DFT results

Task: estimate the DFT-r2SCAN result for zincblende MgSe (shear strain of +1.2% between the [001] and [110] directions).
Answer: energy relative to the unstrained cell 0.312 meV/atom and shear stress 0.320 GPa

Task: estimate the rigid-ion Morse (force field) result for B1 ZnO (+1% [001] uniaxial strain).
Answer: energy relative to the unstrained cell 0.687 meV/atom and uniaxial stress, positive in tension 2.374 GPa

Q: What does DFT-r2SCAN give for tetragonal PbTiO<sub>3</sub> (shear strain of +3.6% between the [100] and [001] directions)?
A: The energy relative to the unstrained cell is 3.078 meV/atom and the shear stress is 2.102 GPa.

Q: What does PET-OMat-S (machine-learned potential) give for fluorite CaF<sub>2</sub> (+3% equibiaxial strain in (110))?
A: The energy relative to the unstrained cell is 10.08 meV/atom and the mean in-plane stress, positive in tension is 3.662 GPa.

Q: What does DFT-r2SCAN give for RbLi2BiBr3Cl3 [P1] (-1% biaxial strain in the (100) plane)?
A: The energy relative to the unstrained cell is 0.497 meV/atom and the mean in-plane stress, positive in tension is -0.248 GPa.

Task: estimate the HISS result for L12 Ag<sub>3</sub>In (shear strain of +3.38% between the [001] and [110] directions) (remark: doubtful).
Answer: energy relative to the unstrained cell 3.697 meV/atom

Task: estimate the SCAN+rVV10 result for Ge<sub>3</sub>S<sub>5</sub>Se [Cm] (+1% equibiaxial strain in (001)).
Answer: energy relative to the unstrained cell 0.993 meV/atom and mean in-plane stress, positive in tension 0.809 GPa

Q: What does GFN1-xTB (tight binding) give for InAl<sub>3</sub>P<sub>2</sub>As<sub>2</sub> [P-4m2] (-1% [110] uniaxial strain)?
A: The energy relative to the unstrained cell is 0.313 meV/atom and the uniaxial stress, positive in tension is -0.459 GPa.

Task: estimate the PET-OMAD-S (machine-learned potential) result for Mg<sub>3</sub>HgS<sub>4</sub> [P-43m] (-1.5% [001] uniaxial strain).
Answer: energy relative to the unstrained cell 0.400 meV/atom and uniaxial stress, positive in tension -0.367 GPa

Task: estimate the DFT-PBEsol result for AlB<sub>2</sub>N<sub>3</sub> [P6<sub>3</sub>mc] (-0.5% equibiaxial strain in (0001)).
Answer: energy relative to the unstrained cell 0.890 meV/atom and mean in-plane stress, positive in tension -3.534 GPa

Task: estimate the MACE-MPA-0 (machine-learned potential) result for La3RuZn2 [P4/mmm] (-2.4% biaxial strain in the (001) plane).
Answer: energy relative to the unstrained cell 3.821 meV/atom and mean in-plane stress, positive in tension -0.984 GPa

Q: What does PET-OMat-S+D3(BJ) (machine-learned potential) give for rutile SnO2 [P42/mnm] (-0.75% biaxial strain in the (100) plane)?
A: The energy relative to the unstrained cell is 0.891 meV/atom and the mean in-plane stress, positive in tension is -1.806 GPa.